First-principles data

When an O vacancy near the interface of orthorhombic HfO2(100) on amorphous Al2O3 (4.6 Å into the orthorhombic HfO2 from interface 2, at a site bonded to 3 Hf) is calculated with HSE06 (remark: one site in one model; this method missed its lab check), the vertical +1→0 CTL above the VBM of o-HfO2 is 5.11 eV, the E(q = 0, geometry of q = +1) − E(q = 0, relaxed geometry) is 1.01 eV, the vertical 0→+1 CTL above the VBM of o-HfO2 is 3.02 eV, the E(q = +1, geometry of q = 0) − E(q = +1, relaxed geometry) is 1.09 eV and the ΔQ (+1/0) is 3.9 amu^½ Å.